Computed values

| Crystal | Space group | Method | Total magnetic moment per atom [Bohr magnetons per atom] |
|---|---|---|---|
| yttrium hafnium nitride Y9Hf10N20 | P-3m1, no. 164 | r2SCAN | 0.00 |